PBEsol ΔSCF on r2SCAN+rVV10 geometries gives a surface Ti atom (bonded to 5 N, and to C of the adsorbate; 0.1 Å below the adsorbate-free surface's top heavy atom) beside intact adsorbed GaEt3 on clean (100)-oriented TiN surface (adsorbate coverage of 0.86 per nm²) (remark: its lab check passed, but had no case like this; its calibration, in a metal, may not carry over) a BE(Ti 2p3/2) relative to the Fermi edge with single-line experimental calibration of 454.81 eV.
r2SCAN ΔSCF on r2SCAN+rVV10 geometries predicts that a surface Ti atom (bonded to H and 8 Si, and to C and Ga of the adsorbate; 0.1 Å above the adsorbate-free surface's top heavy atom) beside intact adsorbed GaEt3 on clean C54-TiSi₂(001) (adsorbate coverage of 0.64 per nm²) (remark: its lab check passed, but had no case like this; the thin slab distorts; the surface is metastable, as it has a lower form; its calibration, in a metal, may not carry over; at best metastable, as a reacted form is lower) has a BE(Ti 2p3/2) relative to the Fermi edge with single-line experimental calibration of 454.08 eV.